DFT results

With HSE06-D3(BJ)//r2SCAN+rVV10, we obtain for the reaction Hf-O-H* + ZnEt2 → Hf-O-ZnEt* + C2H6 (next cycle's ligand exchange; following O-H* + HfCl4 → O-HfCl3* + HCl and then O-HfCl3* + H2O → O-HfCl2(OH)* + HCl and then O-HfCl2(OH)* + H2O → O-HfCl(OH)2* + HCl and then O-HfCl(OH)2* + H2O → O-Hf(OH)3* + HCl; the grafted Hf is bonded to one O and one OH of the surface) on α-cristobalite SiO2(101) with 4.9 single silanols per nm² (1.63 nm² cell) (remark: not checked against measurements) a reactant adsorption energy (negative if bound) of -0.76 eV, a reaction energy from separated reactants to separated products of -1.26 eV, an energy of the separated products relative to the separated reactants, at the best site found of -1.36 eV, a product-complex energy relative to the separated reactants (products adsorbed, not yet desorbed) of -1.55 eV and an energy required to desorb the gaseous product of 0.29 eV.
With rev-vdW-DF2//r2SCAN+rVV10, we obtain for the reaction Ge2H6(g) → GeH3* + GeH3* (dissociative adsorption) at the two atoms of the upper terrace's last dimer (bare Si and bare Si) on otherwise H-terminated Si(001)-(2×1) with rebonded SB steps (4.73 nm² cell) (remark: not checked against measurements) a reactant adsorption energy (negative if bound) of -0.39 eV and a reaction energy relative to the separated reactants, product at the best site found of -2.35 eV.
Calculations on the ligand transfer F* + Hhfac → hfac* + HF, which hands hfac to a top Ga atom (originally bonded to 3 F and 2 O) on surface-fluorinated β-Ga$_2$O$_3$(010), 11.6 F nm⁻² (1.37 nm² cell) with RPBE//r2SCAN+rVV10 (remark: not checked against measurements; the surface is metastable, as it has a lower form) yield a reactant adsorption energy before reaction (negative means binding) of -0.03 eV, a reaction energy from the separated reactants to the separated products of 0.51 eV, a final-state energy before desorption, relative to the separated reactants of 0.47 eV, an E$_{des}$(product) of 0.04 eV and an overall reaction energy for the lowest-energy surface structure found, separated reactants to separated products of 0.51 eV.
With r2SCAN+rVV10, we obtain for the etch step Cl(g) → Cl (on its neighbour Si), with the surface's Ge-Si parted (the first reaction of Cl• near the Ge-Si dimer bond of (*Si)2(*SiCl)GeCl) on Si$_{0.5}$Ge$_{0.5}$(100)-(2×1) with one Cl per dimer atom (at a site where one Si atom starts bonded to Cl at 2.04, Ge at 2.38, Ge at 2.39, Ge at 2.46 Å, 1.22 nm² cell) (remark: not checked against measurements; one random arrangement of the alloy; without the halogen atom's spin-orbit coupling) a reactant adsorption energy before reaction (negative means binding) of -0.25 eV.
With RPBE//r2SCAN+rVV10, we obtain for the reaction SiCl3CH3(g) → SiCl2CH3* + Cl* (dissociative adsorption) at two neighbouring atoms of a step's edge (bare C and bare C) on stepped 4H-SiC(0001) surface with bilayer steps, H-terminated except at the reaction site (2.62 nm² cell) (remark: not checked against measurements) a reactant adsorption energy (negative if bound) of 0.24 eV and an E(product) − E(separated reactants) of 0.35 eV.